DFT results

r2SCAN molecular dynamics gives a recoiling Te atom in Sb2Te3 (tetradymite structure, bonded to 6 Sb, 140-atom cell at 0 K, at r2SCAN+rVV10's lattice, kicked about 3° off [10-10], 36° from pointing at a bonded neighbour, on a line that passes 1.9 Å from the Sb atom 2.6 Å ahead) (remark: not checked against measurements; from the kinematics of one head-on collision with a free atom) a kinematic threshold energy Eth of incident Xe ions for any lasting lattice damage of 10.4 eV and a threshold electron energy for any lasting knock-on damage of 427 keV.
r2SCAN molecular dynamics predicts that a recoiling Sb atom in cubic AlSb in F-43m, cubic (bonded to 4 Al, 144-atom cell at 0 K, kicked along [0.32 -0.48 1], 26° from pointing at a bonded neighbour, on a line that passes 1.2 Å from the Al atom 2.4 Å ahead) (remark: not checked against measurements; from the kinematics of one head-on collision with a free atom) has a kinematic threshold energy Eth of incident Xe ions for any lasting lattice damage of 13.7 eV and a threshold electron energy for any lasting knock-on damage of 508 keV.
r2SCAN molecular dynamics predicts that a recoiling N atom in BN (hexagonal BN structure, bonded to 3 B, 192-atom cell at 0 K, at r2SCAN+rVV10's lattice, kicked along [0.16 -1 0.84 0.47], 60° from pointing at a bonded neighbour, on a line that passes 1.0 Å from the N atom 4.2 Å ahead) (remark: not checked against measurements; from the kinematics of one head-on collision with a free atom) has a kinematic threshold energy Eth of incident Xe ions for any lasting lattice damage of 68.0 eV and a threshold electron energy for any lasting knock-on damage of 134 keV.
r2SCAN molecular dynamics gives a recoiling Ga atom in cubic GaP in F-43m, cubic (bonded to 4 P, 144-atom cell at 0 K, kicked along [-1 1 0.2], 43° from pointing at a bonded neighbour, on a line that passes 0.5 Å from the Ga atom 3.8 Å ahead) (remark: not checked against measurements; from the kinematics of one head-on collision with a free atom) a kinematic threshold energy Eth of incident Xe ions for any lasting lattice damage of 13.8 eV and a threshold electron energy for any lasting knock-on damage of 306 keV.